DFT results

## F⁻-induced rupture of the Si–Si bond in the model SiGe cluster Si(OH)3-Si(SiH3)2GeH3 in water, associative pathway, 3 additional explicit waters, etchant concentration 1 mol/L
r²SCAN-D4/SMD//B3LYP-D4 results
remark: this method missed its lab check
ΔG_RC relative to isolated reactants (T = 25 °C): 2.8 kJ/mol
relative Gibbs energy of TS1 (Si-F formation, 25 °C, separated reactants taken as zero): 36.7 kJ/mol
free-energy difference at 25 °C (first intermediate, an adduct, minus separated reactants): 20.6 kJ/mol
Gibbs free energy of TS2 (Si–Si bond cleavage) relative to the separated reactants at 25 °C: 25.8 kJ/mol
G_rel of intermediate 2 after bond scission and attachment of a new group to the center (25 °C, reference: separated reactants): -15.3 kJ/mol
free energy of the H-transfer transition state TS3 relative to the isolated reactants at 25 °C: -8.7 kJ/mol

## SiH(SiH3)(OH)-H + HO2⁻ reaction (aqueous Si-H oxidation, cluster model of Si), 1 M etchant, +3 explicit H2O, multi-step oxidation
ωB97M-V/SMD//B3LYP-D4 results
remark: this method missed its lab check
ΔG_RC relative to isolated reactants (T = 25 °C): -8.1 kJ/mol
relative Gibbs energy of TS1 (Si-O formation, 25 °C, separated reactants taken as zero): 16.6 kJ/mol
G(adduct intermediate) − G(separated reactants) at 25 °C: -6.1 kJ/mol
ΔG_PC relative to isolated reactants (T = 25 °C): -441.3 kJ/mol

## aqueous cleavage of the Si-H bond in Si(SiH3)F2-H (Si cluster model) by HF with H3O⁺, 3 extra explicit H2O, [preassociated etchant] = 1 M, associative mechanism
LC-ωPBE-D3(BJ)/SMD//B3LYP-D4 results
remark: this method missed its lab check
ΔG_RC relative to isolated reactants (T = 25 °C): 35.8 kJ/mol
G(adduct intermediate) − G(separated reactants) at 25 °C: 42.7 kJ/mol
ΔG(separated reactants → TS2) for Si–H bond cleavage with transfer of H at 25 °C: 73.4 kJ/mol
ΔG_PC relative to isolated reactants (T = 25 °C): -69.9 kJ/mol

## HCl-assisted oxidation by H2O2 in water of the Si-Ge bond in a SiH2(OH)-GeH3 cluster representing SiGe, 1 mol dm⁻³ preassociated etchant, 3 further water molecules treated explicitly, oxidation in more than one elementary step
LC-ωPBE-D3(BJ)/SMD//B3LYP-D4 results
remark: this method missed its lab check
ΔG_RC relative to isolated reactants (T = 25 °C): 18.6 kJ/mol
free energy of TS1 with respect to the isolated reactants at 25 °C (Si–O formation with 2 H transfers): 44.5 kJ/mol
G(adduct intermediate) − G(separated reactants) at 25 °C: 36.9 kJ/mol
ΔG_TS2 relative to the separated reactants, concerted Ge-O formation, Si-Ge and O-O scission and 2 H transfers, 25 °C: 104.4 kJ/mol
ΔG_PC relative to isolated reactants (T = 25 °C): -448.1 kJ/mol

## the aqueous cleavage of the Si-N bond of SiF3-NHSi(CH3)3 (a cluster model of SiCN) by OH⁻, 3 further explicit waters, etchant at 1 mol/L, associative path
r²SCAN-D4/SMD//B3LYP-D4 results
remark: this method missed its lab check
ΔG_RC relative to isolated reactants (T = 25 °C): 26.0 kJ/mol
Gibbs free energy of the first transition state (Si-O bond formation and H transfer) relative to the separated reactants at 25 °C: 28.8 kJ/mol
free-energy difference at 25 °C (first intermediate, an adduct, minus separated reactants): -60.2 kJ/mol
ΔG‡(TS2, H transfer) measured from the separated reactants at 25 °C: -20.6 kJ/mol
ΔG(IM2) relative to isolated reactants (adduct, T = 25 °C): -26.7 kJ/mol
ΔG(separated reactants → adduct IM3) at 25 °C: -40.0 kJ/mol

## aqueous-phase reaction of H3PO4, aided by H3O⁺, with the silicon nitride model compound Si(NHSiH3)(NH2)2-NH2 to break the Si–N bond, 3 extra explicit H2O, [preassociated etchant] = 1 M, associative mechanism
ωB97M-V/C-PCM//B3LYP-D4 results
remark: this method missed its lab check
ΔG_RC relative to isolated reactants (T = 25 °C): -35.2 kJ/mol
relative Gibbs energy of TS1 (Si-O formation, 25 °C, separated reactants taken as zero): -19.0 kJ/mol
free-energy difference at 25 °C (first intermediate, an adduct, minus separated reactants): -92.8 kJ/mol
ΔG(IM2) relative to isolated reactants (adduct, T = 25 °C): -88.2 kJ/mol
Gibbs free energy of TS2 (Si–N bond cleavage) relative to the separated reactants at 25 °C: -63.1 kJ/mol
ΔG_PC relative to isolated reactants (T = 25 °C): -154.8 kJ/mol

## Si-O bond-breaking step in wet etching of low-k SiCOH (modeled by the Si(CH3)2(OH)-OSi(OH)3 cluster) by aqueous H2F3⁻, associative pathway, 3 additional explicit waters, etchant concentration 1 mol/L
PBE0-D3(BJ)/SMD//B3LYP-D4 results
remark: this method missed its lab check
ΔG_RC relative to isolated reactants (T = 25 °C): -6.8 kJ/mol
Gibbs free energy of the first transition state (Si-F bond formation and H transfer) relative to the separated reactants at 25 °C: 72.7 kJ/mol
G(adduct intermediate) − G(separated reactants) at 25 °C: 68.4 kJ/mol
Gibbs free energy of TS2 (Si–O bond cleavage) relative to the separated reactants at 25 °C: 72.0 kJ/mol
ΔG_PC relative to isolated reactants (T = 25 °C): -3.1 kJ/mol

## the aqueous cleavage of the Si-O bond of Si(CH3)(OH)2-OSi(OH)3 (a cluster model of a low-k organosilicate) by HO2⁻ (keeping its O-O bond), 3 further explicit waters, etchant at 1 mol/L, associative path
LC-ωPBE-D3(BJ)/SMD//B3LYP-D4 results
remark: this method missed its lab check
ΔG_RC relative to isolated reactants (T = 25 °C): -15.9 kJ/mol
relative Gibbs energy of TS1 (Si-O formation, 25 °C, separated reactants taken as zero): 25.9 kJ/mol
G(adduct intermediate) − G(separated reactants) at 25 °C: 17.7 kJ/mol
free-energy change from the separated reactants to the second transition state (Si–O bond scission accompanied by hydrogen transfer) at 25 °C: 57.6 kJ/mol
ΔG_PC relative to isolated reactants (T = 25 °C): 11.5 kJ/mol

## aqueous cleavage of the Si-C bond of SiF3-CH2NH2 (a cluster model of a low-k film, as made or after a plasma) by F⁻, associative pathway, 3 additional explicit waters, etchant concentration 1 mol/L
ωB97M-V/C-PCM//B3LYP-D4 results
remark: this method missed its lab check
ΔG_RC relative to isolated reactants (T = 25 °C): 42.2 kJ/mol
free-energy difference at 25 °C (first intermediate, an adduct, minus separated reactants): -40.5 kJ/mol
Gibbs energy of the Si–F bond-forming transition state (TS2) at 25 °C measured from the reactants at infinite separation: -9.6 kJ/mol
ΔG(IM2) relative to isolated reactants (adduct, T = 25 °C): -43.8 kJ/mol
Gibbs energy of the third transition state relative to the separated reactants (Si-C breaks and 3 H transfers, 25 °C): 63.6 kJ/mol
ΔG_PC relative to isolated reactants (T = 25 °C): -137.9 kJ/mol

## the aqueous oxidation of the Si-Ge bond of SiH2-Ge on an edge of a ten-atom cage cut from silicon and capped with H, as on a (100) face, with Si elsewhere (a cluster model of SiGe) by H2O2, 3 further explicit waters, etchant at 1 mol/L, multistep oxidation
PBE0-D3(BJ)/SMD//B3LYP-D4 results
remark: this method missed its lab check
ΔG_RC relative to isolated reactants (T = 25 °C): 25.0 kJ/mol
G(adduct intermediate) − G(separated reactants) at 25 °C: 94.6 kJ/mol
ΔG_TS2 relative to the separated reactants, concerted Ge-O formation, Si-Ge and O-O scission and 2 H transfers, 25 °C: 103.0 kJ/mol
ΔG_PC relative to isolated reactants (T = 25 °C): -358.8 kJ/mol

## aqueous cleavage of the Ge-Ge bond of Ge(OH)-Ge at a corner of a ten-atom cage cut from germanium and capped with H, as on a (111) face (a cluster model of germanium) by F⁻, 3 extra explicit H2O, [etchant] = 1 M, direct route, no adduct
r²SCAN-D4/SMD//B3LYP-D4 results
remark: this method missed its lab check
ΔG_RC relative to isolated reactants (T = 25 °C): 21.3 kJ/mol
Gibbs free energy of the intermediate (bond cleaved, new group on the central atom) relative to the separated reactants at 25 °C: 96.9 kJ/mol
ΔG‡(TS2, H transfer) measured from the separated reactants at 25 °C: 121.7 kJ/mol
ΔG_PC relative to isolated reactants (T = 25 °C): 58.4 kJ/mol

## aqueous oxidation of the Ge-Si bond of Ge(OH)2-Si on an edge of a ten-atom cage cut from silicon and capped with H, as on a (100) face, with Si elsewhere (a cluster model of SiGe) by peracetic acid, 1 M etchant, +3 explicit H2O, multi-step oxidation
LC-ωPBE-D3(BJ)/SMD//B3LYP-D4 results
remark: this method missed its lab check
ΔG_RC relative to isolated reactants (T = 25 °C): 8.6 kJ/mol
relative Gibbs energy of TS1 (Si-O formation, 25 °C, separated reactants taken as zero): 94.7 kJ/mol
relative Gibbs energy of the intermediate (bond unbroken, 25 °C, separated reactants = 0): 85.5 kJ/mol
Gibbs energy of the second transition state relative to the separated reactants (Ge-O forms, Ge-Si breaks and O-O breaks, 25 °C): 101.0 kJ/mol
ΔG_PC relative to isolated reactants (T = 25 °C): -425.3 kJ/mol